First-principles data

α-cristobalite SiO<sub>2</sub>(101) slab with 4.9 single Si–OH groups per square nanometer of surface, reaction O-La(iPrCp)2* + H2O + H2O → O-La(iPrCp)(OH)* + iPrCpH + H2O (co-reactant's ligand exchange; following O-H* + La(iPrCp)3 → O-La(iPrCp)2* + iPrCpH; the grafted La is bonded to two O and two OH of the surface), slab area 1.63 nm² per cell by r2SCAN+rVV10 → La-C distance at the transition state (a bond that the reaction breaks, longest of 5) 4.34 Å, lower limit of the transition-state imaginary vibrational frequency 917 cm^-1